r²SCAN gives PbHg2ZnTe4 (Pmm2) a crystal density of 6.785 g/cm³, an average distance from each atom to its closest neighbor of 2.783 Å, an a of 4.574 Å, a length of lattice vector b of 9.909 Å, a unit cell dimension c of 6.395 Å and an average Pb-site bond length (4 nearest neighbors) of 3.140 Å.
r²SCAN+SOC gives HfCu5Al4 (P4/mmm) an electronic density of states near the Fermi level (within about 0.2 eV) of 0.357 states/eV per atom.
GAM predicts that Zn4TaNbN6 (Cm) (remark: doubtful: it includes the strain energy of another functional's geometry) has an E_f of -0.10 eV/atom.
GGA-PBEsol gives CsNbBr6 (R-3m) an average electron effective mass of 0.71 m_e.
PET-OMat-S (machine-learned potential) gives ScCoIr2B2 (Cccm) (-1% biaxial strain in the (010) plane) (remark: without LO-TO splitting) a highest Γ-point phonon frequency of 823 1/cm.
GGA-PBEsol predicts that ordered Cd0.6Zn0.4Te (I-4m2) has a bulk modulus B_0 of 45 GPa.
GGA-PBEsol gives In3AlPNSb2 (Pm) (remark: doubtful: the cell and its end members may not have kept one structure) a ΔH_mix relative to In3AlP2Sb2 (Pm) and In3AlN2Sb2 (Pm) of 78.70 meV atom⁻¹.
GGA-PBEsol gives Au2NiGa (P4/mmm) (on the lattice of Ir2NiGa) an average distance from each atom to its closest neighbor of 2.561 Å and an average Au-site bond length (8 nearest neighbors) of 2.561 Å.
PET-MAD-S 1.6+D3(BJ) (machine-learned potential) predicts that Hf2S3Se (Pm) (-0.75% biaxial strain in the (100) plane) has an elastic strain energy of 1.273 meV atom⁻¹ and an average of the two in-plane principal stresses (tension taken as positive) of -1.178 GPa.
HSE gives BaFe2C2 (I4/mmm) an atomic volume of 13.6 Å3/atom.
r²SCAN predicts that Tl2HSI (P4mm) has an average electron effective mass of 0.37 m_e.
PET-MAD-S 1.6 (machine-learned potential) predicts that Al6PAs5 (C222) (remark: without LO-TO splitting) has a highest Γ-point phonon frequency of 417 1/cm.